{"formula": "gas-phase ligand exchange NiCl2 + SiH3N(CH3)2 → Ni(N(CH3)2)Cl + SiH3Cl", "xc": "ωB97M-V//ωB97X-D3(BJ)", "quantum tunnelling correction factor at 100 °C from the Eckart model for the highest transition state": 1, "quantum tunnelling correction factor at 200 °C from the Eckart model for the highest transition state": 1, "quantum tunnelling correction factor at 300 °C from the Eckart model for the highest transition state": 1, "quantum tunnelling correction factor at 400 °C from the Eckart model for the highest transition state": 1}
{"formula": "a free-standing (-111) film of 6 cation layers cut from monoclinic (P21/c) HfO2", "case": "2×1 cell, bare, doped with 2 Y for Hf and 1 O vacancy per 87 Å² cell, dopants in the second cation layer", "xc": "PBEsol on r2SCAN+rVV10 geometries", "remark": "the same calculation in r2SCAN+rVV10 missed its lab check; includes a move of the O vacancy to the surface", "segregation energy ΔE_seg (zero for Y at the film centre, negative = more stable) [eV per Y]": -0.251}
{"formula": "reaction Rh(cyclo[CH2CHCHCHCHCH])(EtCp)* → Rh(EtCp)* + cyclo[CH2CHCHCHCHCH]* on Rh(111)", "xc": "harmonic transition-state theory on r2SCAN+rVV10//rev-vdW-DF2", "remark": "the same calculation in rev-vdW-DF2 missed its lab check on barriers; an adsorbate's ring lies on the surface, and has nearly left its metal; an earlier saddle may be higher; the slab's lower magnetic state isn't used", "base-10 logarithm of the forward reaction rate constant in s⁻¹ at 200 °C": 5.5, "base-10 logarithm of the forward reaction rate constant in s⁻¹ at 300 °C": 6.8, "base-10 logarithm of the forward reaction rate constant in s⁻¹ at 400 °C": 7.7}
{"formula": "the reaction CH3CH2OH* → CH2CH2OH* + H* on Ru(0001) precovered with 1.9 chd per nm²", "case": "1.59 nm² cell, chd: 1,3-cyclohexadiene", "xc": "RPBE//rev-vdW-DF2", "remark": "the reactant is unbound in this method, so this means little", "energy barrier for the surface reaction from the adsorbed initial state [eV]": 1.13}
{"formula": "reaction Zr(CH3O)* → Zr* + CH3O* on Si-terminated ZrSi2(021) (axes c < a < b)", "xc": "r2SCAN+rVV10//rev-vdW-DF2", "remark": "the same calculation in rev-vdW-DF2 missed its lab check; a much lower path may exist", "energy barrier for the surface reaction from the adsorbed initial state [eV]": 1.76}
{"formula": "gold (Au)", "sg": "Fm-3m, No. 225", "case": "freestanding 0.71 nm thick membrane with (111) surface orientation, made, 3-atomic-layer slab, ordered N adsorption on the top side at 6.8 × 10¹⁴ atoms/cm², conduction along [10-1] at 300 K, site-projected within atomic spheres", "xc": "r2SCAN meta-GGA", "remark": "the adsorbed layer is unstable against desorbing as molecules", "fraction of the ballistic conductance carried by the adsorbed N atoms [%]": 14.4, "G_layer/G_total (ballistic, layer 1 from the top) [%]": 29.3, "G_layer/G_total (ballistic, layer 2 from the top) [%]": 24.5, "G_layer/G_total (ballistic, layer 3 from the top) [%]": 31.8}
{"formula": "low-cristobalite SiO2(101) (single-silanol coverage: 4.9 nm⁻²)", "case": "band of the N-N stretch of NH2 bonded to N (one mode per cell) at the reacting site after the step O-MoCl4* + N2H4 → O-MoCl3(NHNH2)* + HCl (earlier: MoCl5 binds at O-H and loses Cl as HCl), 1.6 nm² per periodic cell", "xc": "r2SCAN+rVV10", "remark": "not checked against measurements; the product may have lower forms", "per-cell infrared absorption intensity for light polarized normal to the surface [km/mol]": 19}
{"formula": "HfO2/SiO2 bilayer on (001) silicon", "case": "O atom (bonded to 2 Si at 1.62 Å with an angle of 147°; 3.4 Å from the defect's centre; 2.5 Å into the amorphous SiO2 from the Si/SiO2 interface at the channel's upper face) at a Si dangling bond (backed by two Si and one O) with added NH2 (charge 0; 0.2 Å into the amorphous SiO2 from the Si/SiO2 interface at the channel's upper face) in a stack", "xc": "PBEsol ΔSCF on HSE06 geometries", "remark": "atoms' shifts narrowly missed their lab check; one small model of the interface", "O 1s CLS vs. the same atom with the defect absent [eV]": 0.11, "initial-state contribution to the O 1s core-level shift relative to the same atom without the defect [eV]": 0.18, "final-state contribution to the O 1s core-level shift relative to the same atom without the defect [eV]": -0.07}
{"formula": "amorphous In-Ga-Zn oxide (In:Ga:Zn = 2:3:1)", "case": "In atom (bonded to 6 O; 2.87 Å from the defect) at interstitial H (charge +1; as a hydroxyl; nearest metals Ga at 2.5 Å, In at 2.6 Å, Ga at 2.7 Å, In at 2.9 Å and Ga at 2.9 Å)", "xc": "HSE06 on r2SCAN geometries", "remark": "such values missed their lab check, which had only other elements; a learned potential made the glass", "¹¹⁵In nuclear quadrupole coupling constant (C_Q) [MHz]": 175}
{"formula": "interfacial diffusion of Mn at the Rh(111)/α-Al2O3(0001) coincidence interface with Al termination", "case": "surface cell ratio 3:1, misorientation 30°, ε1 = -2.2% and ε2 = -2.2% in Al2O3", "xc": "DFT (PBEsol)", "remark": "the same calculation in r2SCAN missed its lab check; an idealized interface; the cell's two interfaces act on each other across the thin layer", "Q ∥ [-101] (incl. any defect formation) [eV]": 2.79, "Q ∥ [1-21] (incl. any defect formation) [eV]": 2.79, "activation energy difference relative to bulk diffusion, along the easiest direction [eV]": -1.11, "activation energy in the easiest direction minus the bulk value, plus the segregation energy [eV]": -1.32}
{"formula": "clean AlN(10-10) slab", "case": "reaction B(C2H5)3(g) → B(C2H5)2* + C2H5* (dissociative adsorption; B(C2H5)2 goes to the N atom and C2H5 to the Al atom) at two top atoms that face each other across a trough (bare Al and bare N), A_cell = 1.23 nm²", "xc": "r2SCAN+rVV10", "remark": "its k-points omit Γ, so the gap may be too wide", "E_HOMO (slab, vs. vacuum, before reaction) [eV]": -5.84, "pre-reaction slab LUMO (vs. vacuum) [eV]": -2.42}
{"formula": "amorphous In-Ga-Zn oxide (In:Ga:Zn = 1:1:2)", "case": "Zn atom (bonded to 4 O; 3.83 Å from the defect) at an O vacancy holding one H (charge +1; as H on metal; the missing O was bonded to 1 In and 2 Zn; nearest metals Zn at 1.9 Å, Zn at 1.9 Å, In at 2.8 Å, Ga at 3.2 Å and Ga at 3.4 Å)", "xc": "r2SCAN meta-GGA", "remark": "not checked against measurements; a learned potential made the glass; without the cell's charged background, about 0.2 eV higher per unit of positive charge; with the core hole its sign may differ", "Zn 1s binding energy shift in the initial-state approximation, relative to the Zn mean in the pristine film [eV]": -0.35, "initial-state contribution to the Zn 1s binding energy shift, referenced to the same atom with no defect present [eV]": -0.63}